We ran optB88-vdW//r²SCAN+rVV10 on the reaction Mo(NMe2)4 → Mo(NMe2)3* + NMe2* (Mo(NMe2)4 = tetrakis(dimethylamido)molybdenum) at a full inhibitor layer of bis(dimethylamino)dimethylsilane (bound by SiMe2(NMe2)2 → SiC6H17N2* + ½ H2; 2.0 per nm²) on bare Mo(110) (1.54 nm² cell) (remark: not checked against measurements; a product has no bond to the surface, and might desorb; the inhibitors move aside, over an unknown barrier) and found that its reaction energy (from the separated reactants to the adsorbed products) is 0.41 eV.